First-principles data

Calculations on the gas-phase ion-pair formation e⁻ + ZnCl(NMe2) → Zn(NMe2)⁺ + Cl⁻ + e⁻ with CCSD(T)//ωB97X-D3(BJ) (remark: not checked against measurements) yield a thermochemical threshold energy at 0 K of 8.52 eV. Calculations on the aqueous cleavage of the Si-H bond of Si(GeH3)2(SiH3)-H (a cluster model of SiGe) by HF2⁻ (3 further explicit waters, etchant at 1 mol/L, associative path) with PBE0-D3(BJ)/SMD//B3LYP-D4 (remark: this method missed its lab check) yield a Gibbs energy of the reactant complex relative to the separated reactants (25 °C) of 31.1 kJ/mol, a Gibbs energy of the first transition state relative to the separated reactants (Si-F forms and 2 H transfers, 25 °C) of 69.9 kJ/mol, a Gibbs energy of the intermediate relative to the separated reactants (adduct, 25 °C) of 65.4 kJ/mol, a Gibbs energy of the second transition state relative to the separated reactants (Si-H breaks and H transfer, 25 °C) of 91.1 kJ/mol and a Gibbs energy of the product complex relative to the separated reactants (25 °C) of -10.7 kJ/mol. Calculations on an aluminum substitutional on gallium in wurtzite gallium(III) nitride (uncharged defects at 1E20/cm3, 300 K, relaxation-time approx.) with r2SCAN + T-matrix and Boltzmann transport (remark: this method missed its lab check) yield a phonon frequency (below which 50% of the heat is carried) of 2.5 THz and a phonon mean free path (below which 50% of the heat is carried) of 700 nm. Calculations on the reaction Hf(MeCp)2Me(OMe) → Hf(MeCp)2(OMe)* + Me* (Hf(MeCp)2Me(OMe) = methoxo(methyl)bis(methylcyclopentadienyl)hafnium) at a full inhibitor layer of ethanol (bound by EtOH → C2H5O* + ½ H2; 5.7 per nm²) on bare ruthenium(0001) (cell footprint 1.57 nm²) with optB88-vdW//r2SCAN+rVV10 (remark: not checked against measurements; an unconfirmed saddle; the inhibitors move aside, over an unknown barrier) yield a transition-state energy (relative to the separated reactants) of 1.65 eV, an activation barrier (from the adsorbed state) of 2.48 eV and a shift of the transition-state energy by the inhibitor (inhibited less uninhibited surface, each at its best site) of 2.96 eV. With ωB97X-D3(BJ), we obtain for gaseous PF2Br⁺ (doublet, cation of: bromodifluorophosphine) a P-F distance (center to ligand) of 1.519 Å, a P-Br distance of 2.091 Å, a Br-P-F angle of 111 degrees and a F-P-F angle of 105 degrees. Calculations on the gas-phase dissociation TaO(OMe) → Ta(OMe) + O with ωB97M-V//ωB97X-D3(BJ) (remark: not checked against measurements; spin-contaminated) yield a bond dissociation energy at 0 K of 8.00 eV. With LAK on r2SCAN geometries, we obtain for an O atom (bonded to 1 In, 1 Ga and 1 Zn at 1.86 to 2.10 Å) in amorphous InGaZnO4 of low density (5.53 g/cm³) (defect-free, quenched sample 8) (remark: such values missed their lab check; a learned potential made the glass) a quadrupole coupling C_Q of ¹⁷O of 3.97 MHz. Calculations on the decomposition of adsorbed SiI2 to adsorbed SiI and adsorbed I on silicon-terminated TiSi(210) (indexed with b < c < a) with optB88-vdW//rev-vdW-DF2 (remark: not checked against measurements; a bond is so stretched that an adsorbate may be little more than its pieces) yield a reaction energy (each species adsorbed separately) of 0.12 eV. With PBE0-D3(BJ)//ωB97X-D3(BJ), we obtain for the gas-phase dissociative ionization e⁻ + SiH3(vinyl) → SiH3⁺ + C2H3 + 2 e⁻ (remark: not checked against measurements) a thermochemical threshold energy at 0 K of 12.16 eV. Calculations on an O vacancy holding two H in amorphous Ga-Zn oxide (Ga:Zn = 1:1) (mean over sites) with r2SCAN + transition-state theory (remark: a learned potential made the glass; not checked against measurements) yield a log10 of the lowest-barrier hop's rate per second (charge 0, from two H on metals to H2, at 100 °C) of -4.0, a log10 of the lowest-barrier hop's rate per second (charge 0, from two H on metals to H2, at 250 °C) of 1.1 and a log10 of the lowest-barrier hop's rate per second (charge 0, from two H on metals to H2, at 400 °C) of 3.9. With r2SCAN, we obtain for a nitrogen substitutional on oxygen in wurtzite zinc(II) oxide in P6_3mc, No. 186 (overall spin moment 2 μB when the defect charge is +3, 1 μB when it is +2) (remark: one charge is never the lowest (negative U); one charge would lose its carrier to a band; such energies were too low in their lab check) a vertical emission energy if radiative (electron capture at charge +3) of 0.24 eV and a vertical photoionization energy (hole release from charge +3) of 1.02 eV. With HSE06 + Boltzmann transport with a constant mean free path, we obtain for spinel CuIr2S4 (crystal structure from r2SCAN) (remark: not checked against measurements) a transverse orbital magnetoresistance Δρ/ρ (averaged over three axes, with field times mean free path at 100 T nm) of 1.3 %, a transverse orbital magnetoresistance Δρ/ρ (averaged over three axes, with field times mean free path at 1000 T nm) of 44 %, a longitudinal orbital magnetoresistance Δρ/ρ (averaged over three axes, with field times mean free path at 100 T nm) of 0.91 % and a longitudinal orbital magnetoresistance Δρ/ρ (averaged over three axes, with field times mean free path at 1000 T nm) of 22 %. With r2SCAN + Boltzmann transport with a constant mean free path, we obtain for La2Ni2In in Pbam, No. 55 (r2SCAN-optimized geometry with lattice parameters c < a < b) (remark: this method missed its lab check; so anisotropic that a polycrystal's value can lie far from the mean) an ordinary weak-field Hall coefficient at 295 K (negative if electron-like) (field along a) of 1.40 ×10⁻¹⁰ m³/C, an ordinary weak-field Hall coefficient at 295 K (negative if electron-like) (field along b) of -1.31 ×10⁻¹⁰ m³/C, an ordinary weak-field Hall coefficient at 295 K (negative if electron-like) (field along c) of -10.6 ×10⁻¹⁰ m³/C and an ordinary weak-field Hall coefficient at 295 K (negative if electron-like) (averaged over directions) of -3.49 ×10⁻¹⁰ m³/C. Calculations on a free pair of neutral nitrogen and platinum atoms (energies in the center-of-mass system, collision at zero impact parameter, lowest state found) with scalar-relativistic MP2 (remark: not checked against measurements) yield a distance of closest approach (at 300 eV) of 0.671 Å, a distance of closest approach (at 1000 eV) of 0.4705 Å and a distance of closest approach (at 3000 eV) of 0.3166 Å. With CCSD(T)//PBE0-D3(BJ), we obtain for the gas-phase reaction Ir(EtCp)(chd) → Ir(CH3)(chd) + cyclo[C(CH2)CHCHCHCH] (chd: 1,3-cyclohexadiene) (remark: the same calculation in ωB97M-V missed its lab check on main-group barriers; the saddle lies below the separated products) an activation enthalpy at 298 K (one step) of 312.7 kJ/mol. With r2SCAN+rVV10, we obtain for Cr-substituted polar orthorhombic Hf0.5Zr0.5O2 with Cr on 18.8% of cation sites and 4.69% of the O sites vacant to compensate it (relaxed lattice parameters and positions (zero stress), one Hf13Zr13Cr6O61 SQS, no configurational averaging) an effective coordination number of Cr of 5.1, a mean bond length of Cr of 1.982 Å, an effective coordination number of Hf of 6.3, a mean bond length of Hf of 2.114 Å, an effective coordination number of Zr of 6.6 and a mean bond length of Zr of 2.134 Å. With transition-state theory with Eckart tunneling on PW6B95-D3(BJ)//ωB97X-D3(BJ), we obtain for the gas-phase abstraction Cu(acac)2 + OH → Cu(CH3C(O)CHC(CH2)O)(acac) + H2O (acac: acetylacetonate) (remark: not checked against measurements) a log10 of the rate constant in cm³ molecule⁻¹ s⁻¹ (100 °C, high-pressure limit) of -11.2, a log10 of the rate constant in cm³ molecule⁻¹ s⁻¹ (200 °C, high-pressure limit) of -11.5, a log10 of the rate constant in cm³ molecule⁻¹ s⁻¹ (300 °C, high-pressure limit) of -11.7 and a log10 of the rate constant in cm³ molecule⁻¹ s⁻¹ (400 °C, high-pressure limit) of -11.8. Calculations on a Ga atom (bonded to 4 O at 1.80 to 1.87 Å) (the lower in coupling of 2 such) in a-InGaZnO (In:Ga:Zn = 1:3:2) (no defects, quench #7) with r2SCAN (remark: such values missed their lab check; a learned potential made the glass) yield a quadrupole coupling C_Q of ⁷¹Ga of -11.9 MHz and a field-gradient asymmetry η of 0.79. Calculations on the reaction of 1 mol of NbF5 gas with 5/3 mol of SiH3CH3 gas yielding 1 mol of solid Nb, 5/3 mol of SiF3CH3 gas and 5/2 mol of H2 gas with r2SCAN+rVV10//rev-vdW-DF2 (remark: this method missed its lab check, putting depositions too far uphill) yield an electronic reaction energy of -2.31 eV, a reaction free energy with each gas at 1 bar (200 °C) of -3.00 eV, a reaction free energy with each gas at 1 bar (300 °C) of -3.13 eV and a reaction free energy with each gas at 1 bar (400 °C) of -3.27 eV. With RPBE//rev-vdW-DF2, we obtain for CH3N(CH3)CH2C(CH3)O on Al-terminated θ-CuAl2(001) (remark: the same calculation in rev-vdW-DF2 missed its lab check) an adsorption energy (negative if bound) of -1.40 eV and a formation energy (against CH4(g), H2O(g), NH3(g) and H2(g)) of 4.97 eV. Calculations on the reaction Cl* + H* → HCl(g) (recombinative desorption) at neighbouring atoms of two dimers in one row (Si-Cl and Si-H) on H-precovered Si(001)-(2×1), reaction site excepted, with one Ge atom in the subsurface directly under the site (cell cross-section 2.36 nm² parallel to the surface) with RPBE//r2SCAN+rVV10 (remark: r2SCAN+rVV10 missed its lab check on barriers; the products lie above the transition state) yield an activation barrier of 2.72 eV and an overall barrier (largest rise from any state to a later one, desorption included) of 2.85 eV. Calculations on the reaction SiH2(NEt2)2 → SiH(NEt2)2* + H* (SiH2(NEt2)2 = bis(diethylamino)silane) at a full inhibitor layer of (dimethylamino)trimethylsilane (bound by SiMe3(NMe2) → SiC5H14N* + ½ H2; 2.0 per nm²), less one molecule per cell, on bare Mo(110) (1.54 nm² cell) with r2SCAN+rVV10 yield a Bader charge of the reacting Mo atom at the transition state of 0.12 e, a Bader charge of the reacting Si atom at the transition state of 1.85 e and a Bader charge of the reacting H atom at the transition state of -0.42 e. Calculations on the gas-phase ion-pair formation e⁻ + Pb(OH)2 → Pb(OH)⁺ + OH⁻ + e⁻ with PBE0-D3(BJ)//ωB97X-D3(BJ) (remark: not checked against measurements) yield a thermochemical threshold energy at 0 K of 8.73 eV. With r2SCAN+rVV10, we obtain for SiHMe3 adsorbed on bare α-quartz SiO2(0001), closed by siloxane bridges (not dissociated, surface concentration 0.70E14 cm-2) a net Bader charge on the adsorbate of 0.01 e and a vacuum level shift on adsorption of 0.17 eV. Calculations on the reaction Pt(CH3)(cod)* → Pt(cod)* + CH3* on Si-terminated PtSi(011) (axes b < a < c) (cod: 1,5-cyclooctadiene) with r2SCAN+rVV10//rev-vdW-DF2 (remark: the same calculation in rev-vdW-DF2 missed its lab check) yield an activation barrier from the adsorbed reactant of 0.34 eV. Calculations on a short-circuited Al(001)/BaTiO3(001)/Al(001) capacitor with a tetragonal P4mm film (16 cation planes thick, ending in TiO2 below and BaO above, fcc Al strained to fit the film, abrupt single-domain model, polarized toward the top interface, polarity named as it started) with RPBE on r2SCAN+rVV10 geometries (remark: not checked against measurements; the film lost most of its polarization as it relaxed; an electrode reconstructed; carriers spilled into the film in r2SCAN+rVV10, so barriers and fields reflect a pinned band edge, not the interface; rough, as the potential in the film isn't linear) yield an out-of-plane electric field in the film (negative if it opposes the polarization) of -1.3 MV/cm. With RPBE, we obtain for P in place of Mo at the MoSi2(110) (tetragonal) / TiN(111) (Ti-terminated) coincidence interface (one impurity atom per 0.71 nm², near-coincidence match of 4:9 surface cells, in-plane rotation 0.1°, misfit accommodated by straining TiN 0.9% and 0.6%) (remark: the same calculation in r2SCAN missed its lab check; an idealized interface, with no sites tried inside the TiN; the conductor would break within itself first) a Rice-Wang change in the work of separation per solute atom (negative if embrittling) (solute on the TiN fracture surface) of -2.41 eV. With r2SCAN+rVV10, we obtain for SiH2(NHtBu)2 adsorbed on bare Ir(111) (coverage 0.63 per nm², intact) (remark: at best metastable, as a reacted form is lower in r2SCAN+rVV10) a shortest bond from adsorbate H to surface Ir of 2.17 Å and a largest change in C-H bond length on adsorption of 0.024 Å. Calculations on a free pair of neutral magnesium and cesium atoms (lowest state found, V(r)/(Z_1Z_2e²/4πε_0r)) with scalar-relativistic r2SCAN (remark: not checked against measurements) yield a screening function (1.1 Å apart) of 0.0102, a screening function (1.2 Å apart) of 0.00811, a screening function (1.3 Å apart) of 0.00646, a screening function (1.4 Å apart) of 0.00514, a screening function (1.5 Å apart) of 0.00406 and a screening function (1.6 Å apart) of 0.00320. With HSE06 on r2SCAN geometries, we obtain for an O atom (bonded to 4 In; 3.14 Å from the defect) at an O vacancy (charge +2; the missing O was bonded to 4 In; nearest metals In at 2.2 Å, In at 2.4 Å, In at 2.4 Å, In at 2.7 Å and In at 4.0 Å) in amorphous In2O3 (remark: such values missed their lab check; a learned potential made the glass) a quadrupole coupling C_Q of ¹⁷O of 1.79 MHz. With PBE0-D3(BJ)/SMD//B3LYP-D4, we obtain for the cleavage of the Zr–O bond by H2O2 (O–O bond retained) in water for the ZrF3-OZr(OH)3 cluster model of ZrO2 (3 additional explicit water molecules, 1 M etchant, alternative to the lowest pathway found, incoming group binds to the metal first) (remark: this method missed its lab check; the metal has fewer neighbors than in many solids, so may react far more easily than its film; the metal may hold too few waters; ωB97M-V's barriers on metals are below measured ones; forms with a further bridge, which can be much lower, were left out) a Gibbs energy barrier at 25 °C (largest rise from the reactants or any minimum reached first) of 45.8 kJ/mol. With RPBE on r2SCAN+rVV10 geometries, we obtain for one yttrium atom on an unsupported, defect-free monolayer of 1T-SnS2 (remark: not checked against measurements; a lower path may be missing; a trap on the path costs more to leave) a barrier to pass through the sheet from where it lands of 1.69 eV.